Task: estimate the optB88-vdW//rev-vdW-DF2 result for SiH2F* dissociation to SiHF* + H* at the (111) surface of molybdenum (remark: the same calculation in rev-vdW-DF2 missed its lab check).
Answer: activation energy from the adsorbed reactant 0.31 eV

Q: What does RPBE//rev-vdW-DF2 give for the surface reaction CH3CH(CH2)CH3_ads → CH3CH(CH)CH3_ads + H_ads on CoAl(110), Al/Co termination?
A: The activation energy from the adsorbed reactant is 0.28 eV.

Q: What does rev-vdW-DF2 give for C5H6(ad) → C5H5(ad) + H(ad) on NiSi2(111) (Si-terminated) (remark: this method missed its lab check)?
A: The activation energy from the adsorbed reactant is 1.25 eV and the saddle-point energy with respect to the gaseous reactant is -0.21 eV.

Q: What does rev-vdW-DF2 give for the decomposition of adsorbed SiH2Br2 to adsorbed SiHBr2 and adsorbed H on the silicon-terminated (10-11) face of hexagonal MoSi2 (remark: this method missed its lab check; the saddle is mainly another motion than the bond's breaking; further bonds break past the saddle)?
A: The activation energy from the adsorbed reactant is 0.22 eV and the saddle-point energy with respect to the gaseous reactant is -0.26 eV.

Q: What does RPBE//rev-vdW-DF2 give for the reaction Ni(iPr-dad)2* → Ni(iPr-dad)* + iPr-dad* on Al/Ni-terminated NiAl(110) (iPr-dad: 1,4-diisopropyl-1,4-diazabutadiene) (remark: DFT didn't follow the whole path; the reactant is unbound in this method, so this means little)?
A: The activation energy from the adsorbed reactant is 1.24 eV.

Task: estimate the rev-vdW-DF2 result for the reaction N2* → 2 N* on Si-terminated TiSi(210) (axes b < c < a) (remark: this method missed its lab check).
Answer: activation energy from the adsorbed reactant 0.86 eV and saddle-point energy with respect to the gaseous reactant 0.18 eV

Q: What does rev-vdW-DF2 give for the reaction Al(CH3CH(CH2)CH3)2(N(CH3)2)* → Al(CH3CH(CH2)CH3)(N(CH3)2)* + CH3CH(CH2)CH3* on Al/Sc-terminated Al3Sc(111) (remark: this method missed its lab check)?
A: The activation energy from the adsorbed reactant is 0.52 eV and the saddle-point energy with respect to the gaseous reactant is -1.49 eV.

Q: What does r2SCAN+rVV10//rev-vdW-DF2 give for the reaction Ti(NH)F3* → Ti(NH)F2* + F* on N/Ti-terminated TiN(100) (remark: the same calculation in rev-vdW-DF2 missed its lab check)?
A: The activation energy from the adsorbed reactant is 1.81 eV.

Q: What does r2SCAN+rVV10//rev-vdW-DF2 give for O abstraction from CH2C(CH2)CH2O* by the Ru(0001) surface to give tmm* + O* (tmm: trimethylenemethane) (remark: the same calculation in rev-vdW-DF2 missed its lab check)?
A: The activation energy from the adsorbed reactant is 0.79 eV.

Task: estimate the optB88-vdW//rev-vdW-DF2 result for the cleavage of adsorbed SiCl3F into adsorbed SiCl3 and one F adatom on the Si-terminated (021) face of TiSi2 in the C49 structure (lattice constants ordered a < c < b) (remark: the same calculation in rev-vdW-DF2 missed its lab check; DFT didn't follow the whole path).
Answer: activation energy from the adsorbed reactant 0.54 eV and saddle-point energy with respect to the gaseous reactant 0.09 eV

Q: What does RPBE//rev-vdW-DF2 give for the surface reaction IrF6_ads → IrF5_ads + F_ads on IrAl(110), Al/Ir termination (remark: the surface itself rearranges; it probably has a faster way to split)?
A: The activation energy from the adsorbed reactant is 0.00 eV and the saddle-point energy with respect to the gaseous reactant is -2.59 eV.

Task: estimate the RPBE//rev-vdW-DF2 result for the SiHCl2* → SiHCl* + Cl* step on the Ni-terminated δ-Ni2Si(100) slab (axes b < a < c).
Answer: activation energy from the adsorbed reactant 0.22 eV

Task: estimate the r2SCAN+rVV10//rev-vdW-DF2 result for the elementary step CH3Br* + * → CH3* + Br* on TaSi2(10-12) with Si termination (remark: the same calculation in rev-vdW-DF2 missed its lab check).
Answer: activation energy from the adsorbed reactant 0.95 eV and saddle-point energy with respect to the gaseous reactant 0.47 eV

Task: estimate the rev-vdW-DF2 result for SiF2N(CH3)2* dissociation to N(CH3)2* + SiF2* on Si-terminated WSi2(112) (tetragonal phase) (remark: this method missed its lab check).
Answer: activation energy from the adsorbed reactant 0.67 eV

Q: What does r2SCAN+rVV10//rev-vdW-DF2 give for the reaction Mo(NH)(CO)3* → Mo(NH)(CO)2* + CO* on Mo/N-terminated β-Mo2N(001) (remark: the same calculation in rev-vdW-DF2 missed its lab check; only an estimate, as no saddle converged)?
A: The activation energy from the adsorbed reactant is 0.43 eV.

Task: estimate the optB88-vdW//rev-vdW-DF2 result for the elementary step SiF3CH3* → CH3* + SiF3* on NiSi(111) with mixed Ni/Si termination (remark: the same calculation in rev-vdW-DF2 missed its lab check).
Answer: activation energy from the adsorbed reactant 1.66 eV and saddle-point energy with respect to the gaseous reactant 1.26 eV